First-principles data

- Rb2PdS2 (#71): r²SCAN+D3(BJ) me* 0.85 m0
- AgHfVO5 (#15): r²SCAN (remark: doubtful: it relaxed to a cell whose proportions differ from the given one's by over 8%) me* 1.33 m0
- BeAu2SiTe4 (#82): TASK (remark: doubtful) me* 0.10 m0
- Cd2Zn3S4Se (R3m): GGA-PBEsol me* 0.13 m0
- Sr2Ca2Pb2P2BiSb (#8): rMS-RPBEl (remark: doubtful) me* 0.45 m0
- LiSnNO (#160): SCAN+rVV10 me* 0.19 m0
- ordered Mg0.5Hg0.5S (#26): GGA-PBEsol me* 0.16 m0
- SrSnN2 (I-42d): rSCAN me* 0.25 m0
- CuGaSeTe (#9): TASK me* 0.11 m0
- ordered Sc0.5In0.5N (#160): LAK me* 0.25 m0
- Pb2Hg4Se3S3 (#1): r²SCAN+rVV10 me* 0.43 m0
- CsAcSSe (R3m): AM05 me* 0.58 m0
- SiCO4 (#20): r²SCAN me* 0.54 m0
- NaAgPtH6 (#149): GGA-PBEsol me* 0.55 m0
- Rb2P3N3 (#69): r²SCAN me* 0.34 m0
- CdGa2S3Se (#1): r²SCAN+rVV10 me* 0.22 m0